First-principles data

We ran rev-vdW-DF2 on Te2Se in R3m (at 1.5 GPa) (remark: without LO-TO splitting) and found that its top zone-centre optical mode is 198 cm-1. We ran HSE06 hybrid DFT on ordered Mg0.5Hg0.5Te in P-4m2 (-0.5% (001) biaxial strain) (remark: without LO-TO splitting) and found that its top zone-centre optical mode is 253 cm-1.